DFT results

| compound | symmetry | case | theory | remark | result | measured |
|---|---|---|---|---|---|---|
| PbTiO3(100) | P2/c | outermost layer a half-occupied layer of Pb, subsurface O | r2SCAN | - | isotropic part of the surface stress tensor (positive for tension) 0.0 N/m | - |
| Rh2O3(II)-type Ga2O3 | - | Sn on the Ga site (Sn_{Ga}) | HSE06 | - | charge-state transition level (0/+) referenced to the VBM 4.28 eV; charge-state transition level (0/+) under the CBM 0.01 eV | Ga2O3 (β, C2/m): defect level below the conduction band = 0.01 eV (for Sn, donor, activation energy) |
| Sr2Zn2O2SeS | P3m1 | N on the Se site (N_{Se}) | r²SCAN with HSE06 band edges | further charges may be stable | emission FWHM at 300 K for electron capture in charge state 0 0.57 eV | - |
| CdZn7Se8 | F-43m | migration of the Zn vacancy, ion charge: 2, path: the easiest | HSE06 on a learned potential's paths | - | Em 1.21 eV | - |
| bulk 2H-WSe2 | P63/mmc | migration of the Si interstitial, q = +2 | HSE06 | - | migration barrier within the (0 0 1) plane 1.13 eV | - |
| Ga2SnO4(010) | Ama2 | outermost layer Sn, subsurface 2 O, from the bulk band edges | HSE06 | - | E_vac − E_CBM 2.08 eV | - |
| zinc-blende BN | - | S-H pair (S_{N}–H_{i}) | HSE06 | S_N–H_i(+2) is lower with its parts further apart | association energy (positive means attraction) for S_{N}^{•} + H_{i}^{•} -> (S_{N}–H_{i})^{••} -1.22 eV | - |
| Sr2MgGe2O7 melilite | - | Al on the Mg site (Al_{Mg}), at the defect's most favorable μ limit | r²SCAN with HSE06 band edges | - | charge-state +1 formation energy (EF at the VB maximum) -3.99 eV; charge-state -1 formation energy (EF at the VB maximum) 5.94 eV | - |
| CdZn3Te4(110) | P-43m | outermost layer Te, subsurface 2 Zn and, on the other side, outermost layer CdZnTe2, subsurface Te | r²SCAN+rVV10 | - | surface energy γ̄ (mean of top and bottom surfaces) 0.41 J/m2; average tensile surface stress (τ11 + τ22)/2 0.3 N/m | - |
| Cu2HgSiTe3S | Cm | F on the Te site (F_{Te}), site 2a: 0.64 0 0.19 | r²SCAN+rVV10 with HSE06 band edges | further charges may be stable | charge-state transition level (-/+) referenced to the VBM 0.47 eV; charge-state transition level (-/+) under the CBM 0.32 eV | - |
| MgCdTe2 | P-4m2 | neutral Mg vacancy (V_{Mg}), in the magnesium-rich limit | r²SCAN+rVV10 | - | change in total magnetic moment 0.0 μB | - |
| BaPd2Sb2(001) | I4/mmm | outermost layer a half-occupied layer of Ba, subsurface Sb | r²SCAN+rVV10 | - | isotropic part of the surface stress tensor (positive for tension) 0.9 N/m | - |
| CaB2O(OH)6·2H2O(100) | P-1 | outermost layer a half-occupied layer of H, subsurface O, H, a half-occupied layer of H and H | r²SCAN+rVV10 | - | outward shift δz of outer H atoms with respect to mid-slab -0.27 Å | - |
| CdZnTe2 | P-4m2 | In on Cd's site | DD-RSH-CAM | - | charge-state transition level (-/+) referenced to the VBM 2.03 eV; charge-state transition level (-/+) under the CBM 0.22 eV | - |
| NbS3 | P21/c | Br on the S site (Br_{S}), 4e (0.13, 0.07, 0.92) | r²SCAN+rVV10 with HSE06 band edges | - | E_ZPL (hole capture, initial charge -1) 0.68 eV; Franck–Condon shift for hole capture at charge -1 0.15 eV; ⟨ħω⟩ (h⁺ capture, initial q = -1) 23 meV; lower-bound estimate of the Huang–Rhys parameter S for hole trapping in charge state -1 6.6; classical hole capture barrier (q = -1) 0.46 eV; emission peak energy for radiative hole capture in charge state -1 0.53 eV | - |
| β-MoSi2(10-10) | - | outermost layer a half-occupied layer of Si, subsurface Mo, from the bulk band edges | r2SCAN | - | E_vac − E_CBM 4.06 eV | - |
| PbZr3O7(001) | P21/m | outermost layer O, subsurface O and Zr, from the bulk band edges | HSE06 | - | valence band maximum below the vacuum level 6.02 eV | - |
| GeS2(110) | I-42d | outermost layer a half-occupied layer of Ge, subsurface S, from the bulk band edges | HSE06 | - | valence band maximum below the vacuum level 7.10 eV | - |
| Ruddlesden-Popper SrLa2Al2O7 | - | excess electron self-trapped as a small polaron | r2SCAN | no self-trapped carrier was found | E_trap 0.00 eV | - |
| 4H-SiC | - | C-H pair (C_{Si}–H_{i}) | HSE06 | - | charge-state transition level (0/+) referenced to the VBM 1.50 eV; charge-state transition level (0/+) under the CBM 1.64 eV; charge-state transition level (-/0) referenced to the VBM 2.62 eV; charge-state transition level (-/0) under the CBM 0.52 eV | - |
| C2H10CdCl4N2(010) | P21/c | outermost layer HCl, subsurface H | r²SCAN+rVV10 | - | isotropic part of the surface stress tensor (positive for tension) 0.2 N/m | - |
| Sb4(P2Se6)3(001) | P21/c | outermost layer Se, subsurface Se | r²SCAN+rVV10 | - | isotropic part of the surface stress tensor (positive for tension) -0.1 N/m | - |
| o-HfO2 | Pca21 | W on the Hf site (W_{Hf}) | DD-RSH-CAM | further charges may be stable | FWHM at 300 K of the luminescence from hole capture by a centre of charge 0 0.69 eV | - |
| InSbS | Cm | (010) surface, ending in InSbS over InSbS, from the bulk band edges | r²SCAN+rVV10 | - | valence band maximum below the vacuum level 5.10 eV | - |
| CdAl4As4S | R3m | neutral S vacancy (V_{S}), in the sulfur-rich limit | r2SCAN | - | formation energy of the unrelaxed defect 3.98 eV; change in total magnetic moment 0.0 μB | - |
| SnGeTe2(100) | Pnma | outermost layer 2 Te, subsurface Sn | r²SCAN+rVV10 | - | surface energy 0.37 J/m2 | - |
| CrVO4-type InPO4 | - | C on the O site (C_{O}), at (0, 0.25, 0.06), Wyckoff 8f, defect E_form minimized over allowed chemical potentials | r²SCAN with HSE06 band edges | - | charge-state +2 formation energy (EF at the VB maximum) -0.28 eV; charge-state +1 formation energy (EF at the VB maximum) 1.35 eV; charge-state -1 formation energy (EF at the VB maximum) 7.71 eV; charge-state -2 formation energy (EF at the VB maximum) 11.83 eV | - |
| BiMg2MnO6 | R3 | - | r2SCAN | - | E_hull 104 meV/atom; cohesive energy 4.66 eV/atom; crystallographic density Dx 6.17 g/cm3; formation energy per atom including spin-orbit coupling -2.015 eV/atom | - |
| LiTa3O8 | C2/c | (010) surface, ending in 2 O over 2 O and 2 Ta, from the bulk band edges | HSE06 | - | valence band maximum below the vacuum level 10.28 eV | - |
| K4SnO4 | P-1 | Ba on the K site (Ba_{K}), on the 2i (0.26, 0.91, 0.33) site | r²SCAN with HSE06 band edges | further charges may be stable | number of unpaired electrons (q = +1) 0.00; number of unpaired electrons (q = 0) 1 | - |
| zinc-blende InN | - | antisite In on the N sublattice (In_{N}) | r²SCAN with HSE06 band edges | further charges may be stable | charge-state transition level (0/+) referenced to the VBM 0.46 eV; charge-state transition level (0/+) under the CBM 0.01 eV | - |
| Ba0.5Sr0.5S3 | P-421m | random solid solution | r²SCAN+rVV10 | - | volume per atom 23.4 A^3/atom | - |